DFT results

compound & theory & result \\
\hline
Pd(111)/cubic CdSe(110), fit 3 & r²SCAN+rVV10 & minimum interfacial distance 2.39 Å; interfacial dipole shift 0.723 eV \\
Ag2F(10-10)/NaInSe2(10-14) & r²SCAN+rVV10 & minimum interfacial distance 2.14 Å; interfacial dipole shift 0.803 eV \\
Au(111)/Ba2TiSi2O8(100) & r²SCAN+rVV10 & minimum interfacial distance 2.19 Å; interfacial dipole shift 1.53 eV \\
Pm-3m TaIr3(110) on R-3c LaAlO3(10-14) & r²SCAN+rVV10 & minimum interfacial distance 1.93 Å; interfacial dipole shift 0.250 eV \\
RuAl(110)/SrMg2As2(0001), fit 3 & r²SCAN+rVV10 & minimum interfacial distance 2.55 Å; interfacial dipole shift 1.83 eV \\
Ir(111)/SrZrN2(10-14) & r²SCAN+rVV10 & minimum interfacial distance 2.10 Å; interfacial dipole shift 3.08 eV \\
SnS2(0001)/Si(111) & r²SCAN+rVV10 & minimum interfacial distance 2.15 Å \\
I4/mcm Co2B(110) on P42/mnm MnO2(100) & r²SCAN+rVV10 & minimum interfacial distance 1.89 Å; interfacial dipole shift -2.53 eV \\
YZn(110)/ScAlO3(100) & r²SCAN+rVV10 & minimum interfacial distance 2.31 Å; interfacial dipole shift 0.588 eV \\
TiAl(101)/SnSe(100) [Pnma] & r²SCAN+rVV10 & minimum interfacial distance 2.43 Å; interfacial dipole shift 0.128 eV \\
WB2(0001)/CaMg2Bi2(0001) & r²SCAN+rVV10 & minimum interfacial distance 2.87 Å; interfacial dipole shift 2.12 eV \\
Pt(100)/CaTe(100) & r²SCAN+rVV10 & minimum interfacial distance 2.68 Å; interfacial dipole shift 2.22 eV \\
P42/mnm MoO2(100) on C2/c SrSiO3(10-1) & r²SCAN+rVV10 & minimum interfacial distance 2.01 Å; interfacial dipole shift 1.81 eV \\
LuRh2(110)/LaCrO3(001) & r²SCAN+rVV10 & minimum interfacial distance 2.10 Å; interfacial dipole shift 0.138 eV \\
LaRh2(110)/ZrGeTe4(010) & r²SCAN+rVV10 & minimum interfacial distance 2.50 Å; interfacial dipole shift -0.502 eV \\
AlB2-type YSi2(10-11)/Co2Al9(101) & r²SCAN+rVV10 & minimum interfacial distance 2.20 Å; work function difference (film minus the substrate) -0.119 eV \\
P-3m1 Sb2Te(0001) on I-42d CaGeN2(110) & r²SCAN+rVV10 & minimum interfacial distance 2.04 Å; interfacial dipole shift 1.23 eV \\
Rh(111)/NaI(110), fit 4 & r²SCAN+rVV10 & minimum interfacial distance 2.69 Å; interfacial dipole shift 1.62 eV \\
RuAl(110)/AlO2H(100) & r²SCAN+rVV10 & minimum interfacial distance 2.31 Å; interfacial dipole shift 1.81 eV \\
YCu5(10-10)/Ni3Sn4(100) & r²SCAN+rVV10 & minimum interfacial distance 2.42 Å \\
MgB2(0001)/TiO2(112) [I41/amd] & r²SCAN+rVV10 & minimum interfacial distance 1.45 Å; interfacial dipole shift 0.129 eV \\
Ni3Sn4(001)/AlAs(100) & r²SCAN+rVV10 & minimum interfacial distance 2.34 Å; interfacial dipole shift -0.418 eV \\
YMg(100)/BaSrTi2O6(110) [perovskite (100)] & r²SCAN+rVV10 & minimum interfacial distance 2.37 Å; interfacial dipole shift -1.00 eV \\
FeAl3Si2(001)/ZnTe(100) & r²SCAN+rVV10 & minimum interfacial distance 2.44 Å; interfacial dipole shift 0.891 eV \\
tetragonal BaTiO3(100)/Ge(100) & r²SCAN+rVV10 & minimum interfacial distance 1.97 Å; interfacial dipole shift -0.349 eV \\
Ir(111)/GeSb2Te4(0001) & r²SCAN+rVV10 & minimum interfacial distance 2.57 Å; interfacial dipole shift 1.10 eV \\
Cu(111)/K2Se(111) & r²SCAN+rVV10 & minimum interfacial distance 2.55 Å; interfacial dipole shift 4.02 eV \\
Im-3m W(110) on C2/c LaNbO4(010) & r²SCAN+rVV10 & minimum interfacial distance 2.06 Å; interfacial dipole shift 1.65 eV \\
Rh(100)/Ba2SnO4(001), fit 2 & r²SCAN+rVV10 & minimum interfacial distance 2.22 Å; interfacial dipole shift 3.25 eV \\
Fm-3m Ag(100) on P42/mnm SnO2(110) & r²SCAN+rVV10 & minimum interfacial distance 2.15 Å; interfacial dipole shift -1.73 eV \\
Pb(100)/Ga7Te10(01-12) & r²SCAN+rVV10 & minimum interfacial distance 2.77 Å; interfacial dipole shift -1.14 eV \\
Ti3Al(10-10)/BeSiN2(100) & r²SCAN+rVV10 & minimum interfacial distance 2.27 Å; interfacial dipole shift 0.0378 eV \\